Computed values

LDA run on Ta2NbIr in P4_2/mmc, substitutional platinum on the iridium site, on 1 of 8 sublattice sites (remark: doubtful: it includes the strain energy of another functional's geometry) finished: ΔE_sub = 0.09 eV
r2SCAN run on AlB2-type TaB2 in P6/mmm, substitutional titanium on the tantalum site, on 1 of 8 sublattice sites finished: ΔE_sub = -1.66 eV
PBEsol run on InSbSe2 in R-3m, substitutional bromine on the selenium site, on 1 of 14 sublattice sites finished: ΔE_sub = 0.04 eV
HSE06 run on Nb2Zn3Ga in R-3m, substitutional scandium on the niobium site, on 1 of 8 sublattice sites finished: ΔE_sub = 0.06 eV
GAM run on MgHg4Te5 in Cm, substitutional gallium on the mercury site (site 3 of 4), on 1 of 12 sublattice sites (remark: doubtful: it includes the strain energy of another functional's geometry) finished: ΔE_sub = -0.37 eV
vdW-DF3-opt1 run on 3R-CuInO2, substitutional platinum on the indium site, on 1 of 7 sublattice sites finished: ΔE_sub = 3.72 eV
PET-OMat-S (machine-learned potential) run on BaSrCa2Cu in P2/m, substitutional lutetium on the barium site, on 1 of 6 sublattice sites finished: ΔE_sub = 1.10 eV
rVV10 run on W4S7Te in Pm, substitutional phosphorus on the sulfur site (site 7 of 7), on 1 of 28 sublattice sites finished: ΔE_sub = 1.75 eV